Simulation summary

When an As substitutional on S (As_S) in Zn5SSe3Te (R3m, rhombohedral) (1/4 substitution) is calculated with DFT-PBEsol, the substitutional energy is 1.8 eV.